1. SiO₂ (amorphous, dried, strained exposed Si, 1.4 free OH/nm²), Si2H6 adsorbed, 1.45 nm² of surface per supercell: rev-vdW-DF2//r2SCAN+rVV10 (remark: not checked against measurements; a lower, reacted state exists; one patch of a glass that a learned potential made; the slab has a lower form) E_ads of the molecule (negative = bound) -0.48 eV
2. the reaction Rh(Me-amd)(CO)2* → Rh(CO)2* + Me-amd* on Al/Rh-terminated RhAl(110), Me-amd: N,N'-dimethylacetamidinate: harmonic transition-state theory on r2SCAN+rVV10//rev-vdW-DF2 (remark: the same calculation in rev-vdW-DF2 missed its lab check on barriers) log₁₀ of the forward rate constant k_f (s⁻¹) at 200 °C 12.0, log₁₀ of the forward rate constant k_f (s⁻¹) at 300 °C 12.2, log₁₀ of the forward rate constant k_f (s⁻¹) at 400 °C 12.3, 300 °C reverse rate constant per site at unit coverages, log10(k/s⁻¹) 5.0, log10 γ at 300 °C, γ = reaction probability per gas-surface collision 0.0
3. gas-phase Si(CF₃)F₂ fragmenting into Si(CF₃)F and atomic fluorine: CCSD(T)//ωB97X-D3(BJ) (remark: not checked against measurements) bond strength (BDE, 0 K) 4.99 eV
4. Sr2PbGe2 (space group Cmmm), r2SCAN structure, axes a < c < b: r2SCAN + Boltzmann transport with a constant mean free path (remark: this method missed its lab check) apparent charge-carrier density from the modulus of the mean Hall constant at 295 K 1.88 ×10²² cm⁻³, carrier Hall mobility normalised to a mean free path of 1 nm at 295 K 1.40 cm² V⁻¹ s⁻¹